- Mg2Ni4C in I41/amd, (001) surface, 5.6 Å film: DFT (r2SCAN) surface energy 1.5 J/m^2
- Mg<sub>2</sub>Zr<sub>2</sub>Zn in #139, (001) facet, 10.3 Å film: r2SCAN+D3(BJ) surface energy 1.0 J/m^2
- PdAgZn<sub>2</sub> in #225, (110) facet, 8.7 Å film: hybrid DFT (HSE06) (remark: doubtful: it includes the strain energy of another functional's geometry) surface energy 1.0 J/m^2
- double perovskite La<sub>2</sub>ZnPtO<sub>6</sub>, (010) facet, 11.4 Å film: DFT (PBEsol) surface energy 1.4 J/m^2
- In3GaAs4 in P3m1, (11-20) surface, 8.4 Å film: DFT (r2SCAN) surface energy 0.5 J/m^2
- BaZnO2 in Pna21, (010) surface, 11.0 Å film: HSE12 (remark: doubtful: it includes the strain energy of another functional's geometry) surface energy 0.5 J/m^2
- VCu<sub>2</sub> in #191, (11-20) facet, 8.3 Å film: OFR2 (remark: doubtful: it includes the strain energy of another functional's geometry) surface energy 2.4 J/m^2
- Hf4GeC2Bi in P-6m2, (11-20) surface, 6.7 Å film: DFT (PBEsol) surface energy 2.0 J/m^2
- B5SbAs4 in R3m, (11-20) surface, 6.9 Å film: DFT (PBEsol) surface energy 1.5 J/m^2
- Nb<sub>4</sub>V<sub>2</sub>Mo<sub>3</sub> in #164, (10-10) facet, 15.5 Å film: DFT (r2SCAN) surface energy 2.8 J/m^2
- TiNi<sub>5</sub> in #65, (010) facet, 5.3 Å film: SevenNet-l3i5 (machine-learned potential) surface energy 1.8 J/m^2
- Ga<sub>4</sub>AlP<sub>4</sub>As in #119, (100) facet, 3.9 Å film: HSE12 (remark: doubtful: it includes the strain energy of another functional's geometry) surface energy 0.7 J/m^2